When a two-dimensional (2D) nanosheet of Sb$_{3}$AsS$_{6}$ is calculated with r2SCAN meta-GGA (remark: doubtful: it relaxed to a cell whose proportions differ from the given one's by over 8%), the electron affinity is 4.5 eV.